DFT results

DFT-r2SCAN predicts that Ca3Ir on amorphous ZrO2 (remark: a learned potential made the glass) has an electrode work function (WF) after interface cleavage of 2.85 eV.